{"compound": "cubic diamond (C)", "system": "Al_{C}-S_{C} pair, in its lowest form at each charge", "method": "DD-r2SCAN", "relaxation volume (charge +1, Fermi level at the valence band top) [Å³]": 16.6, "relaxation volume (charge +1, Fermi level at the conduction band bottom) [Å³]": 17.5, "slope of the formation energy with tensile biaxial strain in the (001) plane (charge +1, Fermi level at the valence band top) [meV/%]": -868, "slope of the formation energy with tensile strain under uniaxial stress along [110] (charge +1, Fermi level at the valence band top, minimum over orientations) [meV/%]": -503, "slope of the formation energy with tensile strain under uniaxial stress along [110] (charge +1, Fermi level at the valence band top, maximum over orientations) [meV/%]": -357}
{"compound": "La-doped tetragonal (P42/nmc) Hf0.25Zr0.75O2 with La on 12.5% of cation sites and compensating vacancies on 3.12% of O sites", "system": "stress-free, one quasi-random Zr21Hf7La4O62 cell", "method": "r2SCAN+rVV10", "remark": "the tetragonal cell is distorted, and is tetragonal only on average", "effective coordination number of O": 3.3, "mean bond length of O [Å]": 2.167}
{"compound": "gas-phase reaction ScBr2Cl + HCl → ScBrCl2 + HBr", "method": "r2SCAN-D4//ωB97X-D3(BJ)", "remark": "the same calculation in ωB97M-V missed its lab check on transition metals' reaction enthalpies", "reaction enthalpy at 298 K [kJ/mol]": 0.4}
{"compound": "H-decorated B_Si near the interface of a HfO2/SiO2 stack on Si0.75Ge0.25(001) strained to the Si lattice", "system": "0.0 Å into the Si0.75Ge0.25 from interface 1, the upper (001) face of Si0.75Ge0.25 against SiO2", "method": "TASK", "remark": "one site in one model; shallow levels aren't counted", "stable charge across the gap of Si0.75Ge0.25 [e]": 0.00}
{"compound": "alpha-GaN", "system": "Zn_{Ga}-Vac_{N} pair, net spin 1 μB at charge +1 and 0 μB at charge 0", "method": "r2SCAN + one-dimensional multiphonon theory with HSE06 coupling", "remark": "one charge is never the lowest (negative U); such values missed their lab check badly, and real capture can be far faster", "direct multiphonon capture cross-section at 300 K (hole capture at charge 0) [cm²]": 8.1e-17}
{"compound": "Rh at the Σ5 symmetric tilt grain boundary with [001] tilt axis and (310) GB plane in bcc Mo", "system": "one solute atom per 0.78 nm²", "method": "r2SCAN", "remark": "this method missed its lab check", "segregation energy from a substitutional site in bulk Mo (negative if bound) (most stable site) [eV]": -0.86}
{"compound": "amorphous InGaZnO4 (a-InGaZnO4)", "system": "O atom (bonded to 1 In, 1 Ga and 1 Zn; 2.68 Å from the defect) at an O vacancy with one H 2.4 Å away (charge -1; as H on metal; the missing O was bonded to 3 In and 1 Ga; the metals nearest to the vacant site are Ga at 1.4 Å, In at 1.9 Å, In at 2.1 Å, In at 2.5 Å and Ga at 3.4 Å)", "method": "r2SCAN", "remark": "such values missed their lab check; a learned potential made the glass; it may ionize in a larger cell; metals trap two of the electrons, and in HSE06 such forms are almost never as stable as charge +1; the sign means little, as η is near 1", "quadrupole coupling C_Q of ¹⁷O [MHz]": 5.25, "field-gradient asymmetry η": 0.91}
{"compound": "rutile SnO2", "space_group": "P42/mnm", "system": "Ru migration by the interstitial mechanism, path: the lowest for long-range travel, charge +2", "method": "HSE06", "remark": "a change of spin could lower the barrier; a rival form or path lies close; the supercell may bias an open shell's anisotropy; not checked against measurements", "lowest principal value of the saddle's elastic dipole less the ground state's orientation average (positive if it expands the crystal) [eV]": -18.1, "middle principal value of the saddle's elastic dipole less the ground state's orientation average (positive if it expands the crystal) [eV]": 18.2, "highest principal value of the saddle's elastic dipole less the ground state's orientation average (positive if it expands the crystal) [eV]": 24.8}